Calculated properties

[ωB97M-V//r2SCAN+rVV10] dried amorphous SiO2, with strained, exposed Si and 1.4 free OH per nm², reaction O-H* + SiMe3(NMe2) → O-SiMe3* + HNMe2 (first ligand exchange), periodic surface cell, 1.45 nm² (remark: r2SCAN+rVV10 missed its lab check on barriers; one patch of a glass that a learned potential made): apparent barrier referenced to separated reactants = -0.50 eV, E_b,rev referenced to the adsorbed products = 1.08 eV
[optB88-vdW//r2SCAN+rVV10] amorphous Al₂O₃ with 7.2 OH/nm², reaction OH* + pyrrole → NC4H4* + H2O, simulation cell cross-section 1.11 nm² (remark: r2SCAN+rVV10 missed its lab check on barriers; one patch of a glass that a learned potential made; other bonds change too; the slab has a lower form): transition-state energy referenced to the reactants at infinite separation = 0.07 eV